First-principles data

When gaseous [(NbF5)2]⁻ (doublet, anion of: niobium pentafluoride dimer) is calculated with ωB97X-D3(BJ), the Nb–Nb interatomic distance is 3.442 Å and the minimum Nb-F distance is 1.864 Å.